Simulation summary

H2S adsorbed on bare cubic TaN(100), distorted, coverage 0.65 per nm², reacted: split into SH (on Ta) and H (on Ta), 1 S-H bond opened by RPBE (remark: the same calculation in r2SCAN+rVV10 missed its lab check; the thin slab distorts; the surface is metastable, as it has a lower form; other products may be lower) → reactive adsorption energy from the gas (negative if exothermic) -1.80 eV
GaMe3 adsorbed on Si(100)-(2×1), with one F on each dimer atom, coverage 0.85 per nm², reacted: split into GaC2H6 (on Si) and CH3 (on Si), 1 Ga-C bond opened by rev-vdW-DF2//r2SCAN+rVV10 (remark: not checked against measurements; other products may be lower) → reactive adsorption energy from the gas (negative if exothermic) -1.00 eV
adsorbed HCl on clean TiN(100), coverage 0.86 per nm², reacted: split into Cl (on Ti) and H (on Ti), 1 Cl-H bond opened by r2SCAN+rVV10 (remark: this method missed its lab check) → reactive adsorption energy from the gas (negative if exothermic) -1.74 eV
MeSO3H adsorbed on bare Ru(0001), coverage 0.99 per nm², reacted: split into CH3SO2 (on Ru) and OH (on Ru), 1 S-O bond opened by r2SCAN+rVV10 (remark: this method missed its lab check; other products may be lower) → reactive adsorption energy from the gas (negative if exothermic) -3.21 eV
SiMe3Cl adsorbed on bare Pt(111), coverage 0.94 per nm², reacted: split into SiC3H9 (on Pt) and Cl (on Pt), 1 Si-Cl bond opened by vdW-DF2 (remark: the same calculation in r2SCAN+rVV10 missed its lab check; other products may be lower) → reactive adsorption energy from the gas (negative if exothermic) -0.73 eV
SiMe3(NMe2) adsorbed on Ir(111), with a quarter layer of O in fcc hollows (2×2), coverage 0.98 per nm², reacted: split into SiC4H12N (on Ir and O) and CH3 (on O), 1 Si-C bond opened by rev-vdW-DF2 (remark: not checked against measurements; other products may be lower) → reactive adsorption energy from the gas (negative if exothermic) -1.83 eV
NH3 on OCH3-functionalized α-cristobalite SiO2(101) (4.9 OCH3 per nm²), coverage 0.61 per nm², reacted: split into CH5N (with CH3 from the surface, unbound) and H (on O), 1 N-H bond opened by RPBE-D3//r2SCAN+rVV10 (remark: not checked against measurements; other products may be lower) → reactive adsorption energy from the gas (negative if exothermic) -0.84 eV
SiH2I2(ads) on clean W(110), coverage 0.88 per nm², reacted: split into SiH2 (on W) and 2 × I (on W), 2 I-Si bonds opened by rev-vdW-DF2 (remark: the same calculation in r2SCAN+rVV10 missed its lab check; other products may be lower) → reactive adsorption energy from the gas (negative if exothermic) -5.56 eV